First-principles data

NaNiIO6 (space group P312); r2SCAN meta-GGA; rms atomic displacement of sodium per Cartesian direction at 298 K 0.115 Å; rms atomic displacement of nickel per Cartesian direction at 298 K 0.068 Å; rms atomic displacement of iodine per Cartesian direction at 298 K 0.066 Å; rms atomic displacement of oxygen per Cartesian direction at 298 K 0.086 Å
Ir2PdAl8 (space group Immm); r2SCAN meta-GGA; principal component of the electric field gradient at the iridium site 10.9 ×10²¹ V/m²; asymmetry parameter η of the Ir EFG tensor 0.04; magnitude of e²qQ/h at the Ir site 215 MHz; max. NQR freq. (Ir) 107 MHz
MnBaLiO3 (space group Cmcm); r2SCAN + SOC; m_L(Mn) with spins along the a direction -0.001 μB
Au2Ag3Y4 (space group P-3m1); r2SCAN meta-GGA; principal component of the electric field gradient at the gold site 6.08 ×10²¹ V/m²; asymmetry parameter η of the Au EFG tensor 0.00; magnitude of e²qQ/h at the Au site 80.4 MHz; max. NQR freq. (Au) 40.2 MHz
Ge3Sb4O12 (space group I-43d), at 300 K; r2SCAN meta-GGA; four-phonon scattering as a percentage of all scattering of heat-carrying phonons 7
Ga2Ti4Zr (space group Cmmm); r2SCAN meta-GGA (remark: The state that began with all its spins parallel has lost its moments, and lies 21 meV per spin above this order in r2SCAN, which is far less than parallel spins do in the model. So its spins don't follow the model, and none of these values can be relied on); Weiss constant θ -37 K
CrRuIrAl (space group F-43m); r2SCAN meta-GGA; magnon bandwidth W 35 meV
La2Ir2Sn (space group Immm); r2SCAN meta-GGA; magnitude of e²qQ/h at the Ir site 500 MHz; max. NQR freq. (Ir) 270 MHz
Al2Mg2Se5 (space group P-3m1), manganese substitutional on magnesium (MnMg), in the growth limit that most favours this defect; r2SCAN+rVV10 with HSE06 band edges; formation energy with the Fermi level at midgap 0.11 eV
Ga4Pt4Pd5 (space group I4/m); r2SCAN meta-GGA; principal component of the electric field gradient at the platinum site -2.42 ×10²¹ V/m²; asymmetry parameter η of the Pt EFG tensor 0.20
pyrochlore La2Hf2O7 (space group Fd-3m), interstitial Hf, in the growth that favours it most; r2SCAN with HSE06 band edges (remark: further charges may be stable); formation energy with the Fermi level at midgap -0.31 eV
Ga4Cr3 (space group C2/m); r2SCAN + SOC; magneto-crystalline anisotropy energy density K_MCA 0.011 MJ/m³; magneto-crystalline anisotropy energy E_MCA 0.0026 meV per magnetic atom
MgS2O7 (space group P-1), T = 300 K; r2SCAN meta-GGA; lattice contribution to the thermal conductivity along a within one grain of size 100 nm 3.1 W/m-K; phonon thermal conductivity in the b direction inside one 100 nm grain 2.3 W/m-K; κ_L along c in a single 100 nm grain 1.9 W/m-K
VTaO5 (space group P21/c), conduction-band electrons; HSE06 hybrid DFT; (PF/τ)_max (300 K, abs(S) ≥ 100 μV/K) 4.0 ×10¹⁰ W/(m K² s)
C4H10CaN2O10 (space group C2/c), electrons; HSE06 + SOC (remark: The electrons are so heavy that they may hop rather than move in bands, which the calculation assumes); max. power factor/τ (T = 300 K) 5.7 ×10¹⁰ W/(m K² s); max. power factor/τ (T = 600 K) 6.6 ×10¹⁰ W/(m K² s); max. power factor/τ (T = 900 K) 6.2 ×10¹⁰ W/(m K² s)
Ruddlesden-Popper Ba2ZrO4 (space group I4/mmm), Ni on Zr's site, in the growth that favours it most; r2SCAN with HSE06 band edges (remark: further charges may be stable); formation energy with the Fermi level at midgap 0.09 eV